Computed values

[r2SCAN with HSE06 band edges] SrHg2O2Cl2 in No. 14, substitutional Li on the Sr site (LiSr) (remark: further charges may be stable): number of unpaired electrons per defect of charge 0 = 1, number of unpaired electrons per defect of charge -1 = 0.00